Simulation summary

r2SCAN+rVV10//rev-vdW-DF2 run on surface reaction Cp(ads) → CHCHCHCHCH(ads) on Mo(110) (remark: the same calculation in rev-vdW-DF2 missed its lab check) finished: Ea from the adsorbed reactant = 0.65 eV
r2SCAN on r2SCAN+rVV10 geometries run on H/Si(100)-(2×1) (1 ML, one H per dimer atom), C atom (in C2H6Al; bonded to 3 H and Al; one of 2 alike) of reacted AlHMe2 (inserted into a surface Si-Si bond), adsorption density 0.85 nm⁻² (remark: other products may be lower) finished: initial-state Bader charge of C (no core hole) = -0.71 e, final-state partial charge on C from Bader analysis, including the charge of the core hole = -1.37 e, Bader electron gain ΔN of the adsorbate in response to core ionization (overestimates the transferred charge) = 0.19
DFT (PBEsol) run on Ta5Ga3 [No. 140], geometry optimized at the r²SCAN level finished: product of bulk resistivity and electron mean free path for current along a, with constant mean free path = 30.4 ×10⁻¹⁶ Ω m², product of bulk resistivity and electron mean free path for current along c, with constant mean free path = 13.3 ×10⁻¹⁶ Ω m², resistivity-mean free path product ρλ in the constant-λ approximation (from the orientationally averaged conductivity) = 21.3 ×10⁻¹⁶ Ω m²
a collision-limit estimate on PBE0-D3(BJ) run on gas-phase reaction ZrCl3I → ZrCl3 + I (remark: not checked against measurements) finished: common logarithm of an upper bound on the high-pressure-limit rate constant in s⁻¹ at 200 °C = -19.5, common logarithm of an upper bound on the high-pressure-limit rate constant in s⁻¹ at 300 °C = -13.2, common logarithm of an upper bound on the high-pressure-limit rate constant in s⁻¹ at 400 °C = -8.8
DD-PBE0 on HSE06 geometries run on 4H-SiC, Ti at an interstitial site (Ti_i), 4H polytype, charge +1, spin 3/2, about C3v symmetry, nucleus: Ti with 6 C at 2.12 to 2.34 Å and 6 Si at 2.22 to 2.47 Å, part of the defect and with the most spin finished: net unpaired spin inside the atomic Voronoi polyhedron = 1.479 electrons
ωB97M-V//ωB97X-D3(BJ) run on the gas-phase dissociative ionization e⁻ + InBr2I → InBr2 + I⁺ + 2 e⁻ (remark: not checked against measurements) finished: thermodynamic threshold energy at 0 K = 12.85 eV
DD-RSH-CAM run on monoclinic HfO2 [P21/c], interstitial Mg (remark: the guest may have taken a host atom's site; this charge state isn't settled) finished: d_min(Mg–O), q = -2 = 1.92 Å
PBE0-D3(BJ)//ωB97X-D3(BJ) run on gas-phase ion-pair formation e⁻ + MeOH → CH2OH⁺ + H⁻ + e⁻, parent molecule: methanol (remark: not checked against measurements) finished: thermodynamic threshold energy at 0 K = 10.98 eV
HSE06 on r2SCAN geometries run on InGaZnO4 in a low-density amorphous state at 5.24 g/cm³, Ga atom (neighbours O at 1.83, 1.84 and 1.89 Å; nearest metal Zn at 2.99 Å; 1.81 Å from the defect) with the most spin in its sphere at an O vacancy (charge +1; the missing O was bonded to 1 In, 2 Ga and 1 Zn; nearest metals Ga at 1.8 Å, Ga at 1.9 Å, In at 2.7 Å, Zn at 2.9 Å and Zn at 3.7 Å) (remark: not checked against measurements; a learned potential made the glass; this method's Ga and In couplings were 30 to 70% too small in two measured radicals; the isotropic part lacks core polarization; this form is never the stable one in HSE06) finished: isotropic hyperfine coupling a_iso of gallium-69 = 1826 MHz, principal ⁶⁹Ga hyperfine coupling constant of smallest magnitude = 1756 MHz, principal ⁶⁹Ga hyperfine coupling constant of intermediate magnitude = 1757 MHz, gallium-69 principal hyperfine parameter A of largest magnitude = 1964 MHz
ωB97M-V//ωB97X-D3(BJ) run on gas-phase dissociative electron attachment e⁻ + Mo(NtBu)2F2 → Mo(NtBu)2F + F⁻ (remark: not checked against measurements) finished: thermodynamic threshold energy at 0 K = 2.03 eV
HSE06 ΔSCF run on (001)Si/Si4O5N2 structure, Si atom (bonded to 2 N at 1.63 to 1.76 Å and 2 O at 1.67 to 1.68 Å; 1.6 Å from the defect's centre; 2.8 Å into the amorphous Si4O5N2 from the interface) at an N dangling bond (backed by two Si) (charge -1; 3.8 Å into the amorphous Si4O5N2 from the interface) in a stack (remark: atoms' shifts narrowly missed their lab check; one small model of the interface; the frozen core made Si's shifts 12% too large in test molecules; includes this model's interface dipole) finished: Si 2p CLS vs. the average BE inside defect-free Si = 1.32 eV
scalar-relativistic ωB97M-V run on isolated Si⁰–Sb⁰ atom pair, state: lowest found, energy reference: free atoms (remark: not checked against measurements) finished: interatomic potential energy U(r) at r = 0.25 Å = 7651.6 eV, interatomic potential energy U(r) at r = 0.3 Å = 5103.1 eV, interatomic potential energy U(r) at r = 0.35 Å = 3542.4 eV, interatomic potential energy U(r) at r = 0.45 Å = 1803.2 eV, interatomic potential energy U(r) at r = 0.5 Å = 1336.0 eV, interatomic potential energy U(r) at r = 0.6 Å = 788.6 eV